Computed values

r2SCAN+U gives Y2CoRhO6 (P21/c) a high-frequency dielectric constant ε∞ of 7.32, a lattice contribution to the static dielectric constant of 8.86, a real part of the refractive index of 2.71, a refractive index anisotropy (Δn) of 0.125, a R (below Eg) of 0.212 and an electronic contribution to the polarizability of 17.6 Å³ per formula unit.

r2SCAN gives X2-Y2SiO5 (C2/c) an average linear thermal expansion coefficient at 1300 K of 7.3 ppm/K.

r2SCAN+rVV10 gives trirhenium nonabromide (ReBr3) (No. 166) (at T = 300 K) a lattice contribution to the thermal conductivity parallel to a of 0.69 W/mK, a lattice thermal conductivity along [010] of 0.69 W/mK and a c-axis phonon thermal conductivity kph of 0.44 W/mK.

r2SCAN gives Y3MnGaS7 (No. 173) (at T = 300 K) an a-axis lattice thermal conductivity of a single 100 nm grain of 1.1 W/mK, an intragrain lattice thermal conductivity along b for a grain size of 100 nm of 1.1 W/mK and an intragranular κ_lat along the c axis (grain size 100 nm) of 1.9 W/mK.

r2SCAN+U with spin–orbit coupling gives hexagonal SrNiO3 (P63/mmc) an intrinsic electrical conductivity divided by the relaxation time at 900 K of 0.00023 ×10¹⁸ per Ω m s.

r2SCAN gives hafnium fluoride (HfF4) (No. 14) a one-dimensional rms displacement of Hf atoms at 298 K of 0.059 Å and a one-dimensional rms displacement of F atoms at 298 K of 0.093 Å.

r2SCAN predicts that RbNd2CuS4 (No. 63) (at T = 600 K) has a median mean free path of heat carriers of 16 nm, a median group velocity of heat-carrying phonons of 2.2 km s⁻¹ and a median relaxation time of heat-carrying phonons of 6.3 ps.

r2SCAN+rVV10 predicts that K2NaGaAs2 (No. 72) (remark: without LO-TO splitting) has an ω_max(Γ) of 232 cm-1.